Simulation summary

Compound & Space group & Functional & Result \\
\hline
CoCu3Hf4 & Pmm2 & r2SCAN meta-GGA & sizes of spin moments (with spin-orbit coupling, Hf) 0.11 μB; sizes of spin moments (with spin-orbit coupling, Co) 0.87 μB \\
HfK2O6Os & Fm-3m & r2SCAN meta-GGA & sizes of spin moments (with spin-orbit coupling, Os) 0.69 μB \\
HfMnSi2Zr & C2/m & r2SCAN meta-GGA & sizes of spin moments (with spin-orbit coupling, Mn) 2.75 μB \\
CuFe2Ir9 & P4/mmm & r2SCAN meta-GGA & sizes of spin moments (with spin-orbit coupling, Fe) 3.17 μB \\
Tl2PbNpF8 & I-4m2 & r2SCAN+U & sizes of spin moments (with spin-orbit coupling, Np) 2.53 μB; net spin moment (with spin-orbit coupling) 2.88 μB per formula unit \\
HfTi2ZnN & P4/mmm & r2SCAN meta-GGA & sizes of spin moments (with spin-orbit coupling, Ti) 0.26 μB; net spin moment (with spin-orbit coupling) 0.97 μB per formula unit \\
Cu2F8Pa & I-42m & r2SCAN meta-GGA & sizes of spin moments (with spin-orbit coupling, Cu) 0.46 μB; net spin moment (with spin-orbit coupling) 1.00 μB per formula unit \\
Cl3FOs & Pmma & r2SCAN+rVV10 & sizes of spin moments (with spin-orbit coupling, Os) 0.82 μB; sizes of spin moments (with spin-orbit coupling, F) 0.15 μB \\
Au2Pd5V & I4/mmm & r2SCAN meta-GGA & sizes of spin moments (with spin-orbit coupling, V) 1.51 μB \\
MnNi5Pt2 & Pbam & r2SCAN meta-GGA & sizes of spin moments (with spin-orbit coupling, Mn) 3.73 μB; sizes of spin moments (with spin-orbit coupling, Ni) 0.86 μB; sizes of spin moments (with spin-orbit coupling, Pt) 0.33 μB; net spin moment (with spin-orbit coupling) 8.35 μB per formula unit \\
LiPuSnCl6 & P-31c & r2SCAN+U & sizes of spin moments (with spin-orbit coupling, Pu) 4.56 μB; net spin moment (with spin-orbit coupling) 4.85 μB per formula unit \\
As2FeO8Tl & I-4m2 & r2SCAN+U & sizes of spin moments (with spin-orbit coupling, Fe) 4.14 μB \\
Ge2Mn6Sn4Zr & P6/mmm & r2SCAN meta-GGA & sizes of spin moments (with spin-orbit coupling, Mn) 3.30 μB \\
S6Sr2UY & P21/c & r2SCAN+rVV10 & sizes of spin moments (with spin-orbit coupling, U) 1.07 μB \\
Mg3Ni3O8Pt & R-3m & r2SCAN+U & sizes of spin moments (with spin-orbit coupling, Ni) 1.70 μB \\
CsK2O5Pu & Immm & r2SCAN+U & sizes of spin moments (with spin-orbit coupling, Pu) 1.07 μB \\
Ga2IrMn2Ni3 & P-4m2 & r2SCAN meta-GGA & sizes of spin moments (with spin-orbit coupling, Mn) 3.65 μB; sizes of spin moments (with spin-orbit coupling, Ir) 0.35 μB; net spin moment (with spin-orbit coupling) 9.47 μB per formula unit \\
Ca2MoNpO6 & P21/c & r2SCAN+U & sizes of spin moments (with spin-orbit coupling, Np) 1.86 μB; sizes of spin moments (with spin-orbit coupling, Mo) 1.68 μB; net spin moment (with spin-orbit coupling) 4.88 μB per formula unit \\
Cu2GdLaO2Te2 & P4mm & r2SCAN meta-GGA & sizes of spin moments (with spin-orbit coupling, Gd) 6.84 μB \\
Na3Yb2(BO3)3 & Amm2 & r2SCAN meta-GGA & sizes of spin moments (with spin-orbit coupling, Yb) 0.85 μB \\
Ba2IrO5 & Pnma & r2SCAN meta-GGA & sizes of spin moments (with spin-orbit coupling, Ir) 0.96 μB \\
CoPt9Ti2 & P4/mmm & r2SCAN meta-GGA & sizes of spin moments (with spin-orbit coupling, Co) 2.39 μB \\
BrNpO2 & P21/m & r2SCAN+rVV10 & sizes of spin moments (with spin-orbit coupling, Np) 1.60 μB \\
Ca3Ni8Pt & R-3m & r2SCAN meta-GGA & sizes of spin moments (with spin-orbit coupling, Ni) 0.51 μB; net spin moment (with spin-orbit coupling) 3.40 μB per formula unit \\